DFT results

Crystal; Case; Functional; p contribution to the site's PAW-sphere spin magnetisation [electrons]
corundum (Al₂O₃); C substitutional on O neighboring a Ga substitutional on Al, charge +3, spin 1/2, about C1 symmetry, nucleus: O with 3 Al at 1.82 to 1.96 Å and 1 Ga at 1.91 Å, 2.69 Å from the atom with the most spin; HSE; 0.030